DFT results

According to r2SCAN, Cu_{Ti} in B2 RuTi (Pm-3m) (6.25% Cu-doped) has a lattice constant a of 3.058 Å, a mean distance from the doped site to its 8 nearest neighbours of 2.693 Å and a change in volume per atom of -0.760 %.
According to AM05, a (100)-oriented surface of AgMg5Ba6 (Cmmm) (film thickness 9.0 Å) has a work function of 1.3 eV.
According to PBEsol, HfNi2Ge2 (P4/nmm) has a bulk modulus of 161 GPa.
At the PET-OMat-S (machine-learned potential) level, Ba2Si (Pnma) shows a volume of 39 Å³ per atom.
At the SCAN+rVV10 level, Ga_{Si} (site 2 of 3) in PtIr3Ca2Si4 (C222) (1 in every 12 substituted) (remark: doubtful: it includes the strain energy of another functional's geometry) shows a substitution energy of 0.5 eV.
According to r2SCAN, a (10-10)-oriented slab of GaCo3Mg2 (roughly 8 angstroms thick, using the ordered phase's crystallographic axes) has a net moment of 0.8 μB per atom.
According to r2SCAN, NiCs2Cl5 (I4mm) has a mean electron mass of 2.92 electron masses.
According to r2SCAN, the (100) surface of Ni3Sn2Sb (Cmcm) (5.9 Å film) has a surface energy of 1.3 J/m².
According to PBEsol, Mn4FePtNi4 (P4/m) has a net moment of 2.1 μB per atom.
At the MACE-MPA-0 (machine-learned potential) level, a (100)-oriented surface of Ni2TbB2C (I4/mmm) (film thickness 7.0 Å) shows a surface energy of 1.9 J/m².
At the MACE-MPA-0 (machine-learned potential) level, a (100)-oriented surface of IrFe2 (C2/m) (film thickness 12.5 Å) shows a surface energy of 2.7 J/m².
At the r2SCAN level, a (100)-oriented surface of RhRuSrSi2 (I-4m2) (film thickness 4.2 Å) shows a surface energy of 1.8 J/m².